Al4BP5 (space group R3m, no. 160) was studied in LDA, where its average electron effective mass equals 0.35 mₑ.
TiZr3S4Se4 (space group P3m1) (at 1 GPa) was studied in LDA, where its DOS within ~0.4 eV of EF equals 0.276 states/eV per atom.
Within PBEsol, BiCu2In2Sb (space group P-4m2, no. 115) (remark: doubtful: the k-mesh, or the interpolation on it, may be too coarse) is found to have a DOS within ~0.2 eV of EF of 0.507 states/eV per atom.
Bi2SbZr3 (space group Cmcm, no. 63) was studied in HSE06, where its DOS within ~0.4 eV of EF equals 0.449 states/eV per atom.